First-principles data

| Crystal | Symmetry | Case | Functional | Remark | Result |
|---|---|---|---|---|---|
| orthorhombic zirconium orthogermanate | Cmmm, no. 65 | - | DD-r2SCANH | - | theoretical E_gap 3.8 eV |
| orthorhombic MgCdZnTe3 | Imm2, no. 44 | - | GGA-PBEsol | - | B_0 42 GPa |
| orthorhombic CaMgC3 | Pmn21, no. 31 | - | PET-OMat-S (machine-learned potential) | doubtful: the cell and its end members may not have kept one structure | mixing energy relative to Mg2C3 and Ca2C3 in the Pnnm structure 16.8 meV atom⁻¹ |
| orthorhombic W2RuNi | Pmm2, no. 25 | uniaxial ε_[001] = +2%, ε_⊥ = 0 | GGA-PBEsol | doubtful: the average over energy may be far from the value at the Fermi level itself, and can even change the other way | electronic density of states near the Fermi level (within about 0.2 eV) 0.938 states/eV per atom |